EuZn2PAs(11-20) surface (space group No. 156), thickness t = 6.1 Å by r2SCAN (remark: doubtful: it includes the strain energy of another functional's geometry) → surface energy γ 0.81 J m⁻²
TiGeSi(001) surface (space group No. 15), thickness t = 10.9 Å by PW91 (remark: doubtful: it includes the strain energy of another functional's geometry) → surface energy γ 1.65 J m⁻²